{"formula": "YMnGa", "sg": "Pnma", "xc": "r2SCAN", "magnetic moment per atom [μB per atom]": 0.00}
{"formula": "Sc3MgIr8", "sg": "P3m1", "xc": "r2SCAN", "density of states at the Fermi energy including spin-orbit interaction [per eV per atom]": 0.54, "E_coh with spin-orbit coupling [eV atom⁻¹]": 6.15}
{"formula": "Pd3Ge", "sg": "Immm", "xc": "r2SCAN", "C44 [GPa]": 30.5, "C55 [GPa]": 80.5, "C66 [GPa]": 59.6}
{"formula": "CsCoIO6", "sg": "P312", "xc": "r2SCAN", "electric field gradient V_zz at Cs [×10²¹ V/m²]": -17.4, "quadrupole asymmetry parameter for cesium": 0.04, "absolute value of the nuclear quadrupole coupling constant of cesium [MHz]": 1.45, "highest Cs NQR frequency [MHz]": 0.310, "electric field gradient V_zz at Co [×10²¹ V/m²]": -13.7, "quadrupole asymmetry parameter for cobalt": 0.25}
{"formula": "LiBa2PtO6", "sg": "Fm-3m", "xc": "HSE06", "calculated E_gap [eV]": 0.74}
{"formula": "LiCuNpSe3", "sg": "Cmcm", "xc": "r2SCAN", "formation enthalpy [eV atom⁻¹]": -1.25}
{"formula": "ZrNb4Mo", "sg": "C2/m", "xc": "r2SCAN", "formation enthalpy [eV atom⁻¹]": 0.01}
{"formula": "Mg5CuZn", "sg": "P4/mmm", "xc": "r2SCAN", "ρλ along the worst axis [×10⁻¹⁶ Ω m²]": 11.9}